[DFT (r2SCAN)] interstitial Al in amorphous La₂O₃, in the +3 charge state, mean over the most stable site of each cell (remark: this method missed its lab check; a learned potential made the glass): distance from Al to its nearest atom = 1.77 Å
[DFT (r2SCAN)] interstitial Al in 42% H a-SiC:H, in the 0 charge state, mean over the most stable site of each cell (remark: this method missed its lab check; the glass is a bond-switching model): distance from Al to its nearest atom = 1.83 Å
[DFT (r2SCAN)] GaN (P63mc), Al on Ga's site at the threading mixed (a+c) dislocation, Burgers vector 1/3⟨11-23⟩, line along [0001], glide plane (1-100), lowest core structure found, one defect per 10.4 Å of line: distance from Al to its nearest atom (at the core, charge 0) = 1.82 Å, Löwdin charge of Al (at the core, charge 0) = 1.10 e, distance of its best site from the core's centre (charge 0) = 5.5 Å, excess Voronoi volume of its best site in the clean core (charge 0) = -7.8 %
[DFT (r2SCAN)] additional aluminum atom in an amorphous SiBCN matrix containing 8% hydrogen, in the +3 charge state, mean over the most stable site of each cell (remark: this method missed its lab check; the glass is a bond-switching model; the guest binds to a flaw of the glass in some cells): distance from Al to its nearest atom = 1.82 Å
[DFT (r2SCAN)] Si (Fd-3m), interstitial Al at the 90° Shockley partial, Burgers vector 1/6⟨112⟩, line along ⟨110⟩, glide plane (111), core structure: glide set, with the double-period reconstruction, one defect per 15.4 Å of line: distance from Al to its nearest atom (in the bulk, charge +1) = 2.48 Å, Löwdin charge of Al (in the bulk, charge +1) = 0.24 e
[DFT (r2SCAN)] interstitial Al atom in organosilicate glass (SiCOH) with 25% CH₂ bridges, in the +1 charge state, mean over the most stable site of each cell (remark: this method missed its lab check; the glass is a bond-switching model): distance from Al to its nearest atom = 1.57 Å
[DFT (PBEsol)] cubic Cu (copper) (Fm-3m, No. 225), Cu-site Al impurity at the edge dislocation (b = 1/2⟨110⟩), b = 1/2⟨110⟩, ξ ∥ ⟨112⟩, (111) glide plane, defect repeated periodically every 8.7 Å along the line: distance from Al to its nearest atom (at the core) = 2.46 Å, Löwdin charge of Al (at the core) = -1.26 e, distance of its best site from the core's centre = 3.0 Å, excess Voronoi volume of its best site in the clean core = 5.2 %
[DFT (r2SCAN)] additional aluminum atom in an amorphous SiOCN matrix containing 11% hydrogen, in the +1 charge state, mean over the most stable site of each cell (remark: this method missed its lab check; the glass is a bond-switching model): distance from Al to its nearest atom = 1.66 Å
[DFT (r2SCAN)] interstitial Al atom in OSG (SiCOH) with two methyl groups per three Si atoms, in the +2 charge state, mean over the most stable site of each cell (remark: this method missed its lab check; the glass is a bond-switching model): distance from Al to its nearest atom = 1.90 Å
[DFT (PBEsol)] cubic Mo (molybdenum) (Im-3m, No. 229), substitutional Al on the Mo site at an edge dislocation with a ⟨100⟩ Burgers vector, ⟨100⟩(011) slip system, dislocation line along ⟨011⟩, one defect every 8.9 Å along the dislocation: distance from Al to its nearest atom (at the core) = 2.54 Å, Löwdin charge of Al (at the core) = -0.63 e, distance of its best site from the core's centre = 1.6 Å, excess Voronoi volume of its best site in the clean core = -6.2 %
[DFT (r2SCAN)] interstitial Al in amorphous MgSiO₃, in the 0 charge state, mean over the most stable site of each cell (remark: this method missed its lab check; a learned potential made the glass; charge or spin leaves the guest in some cells): distance from Al to its nearest atom = 1.77 Å
[DFT (PBEsol)] Ti (P63/mmc), Al on Ti's site at the prismatic ⟨a⟩ edge dislocation, Burgers vector 1/3⟨11-20⟩, line along [0001], glide plane (1-100), one defect per 9.2 Å of line: distance from Al to its nearest atom (at the core) = 2.62 Å, Löwdin charge of Al (at the core) = -0.93 e, distance of its best site from the core's centre = 1.3 Å, excess Voronoi volume of its best site in the clean core = -4.4 %